Calculated properties

L12 Fe3Ge, transition: Curie by PBE force theorem, mean field => MFA Curie temperature from force-theorem J_ij 1320 K